crystal; symmetry; theory; computed band gap Eg [eV]
SnSiGe₂; Amm2; HSE06; 0.5